Calculated properties

Ni5S4 (I-42m) by r²SCAN → CIELAB lightness L* 79, CIELAB red-green coordinate a* 0.00, CIELAB b* (+ yellow, − blue) 7, chroma in the CIE L*a*b* colour space 7
Hf3Zn2Al3 (Cmcm) by r²SCAN → shortest Zn–Al bond length 2.44 angstrom, shortest Hf–Al bond length 2.80 angstrom